DFT results

* Co₂Fe₄TeSe₅(101̄3) surface [P6̄m2]: r²SCAN surface energy σ 0.4 J m⁻²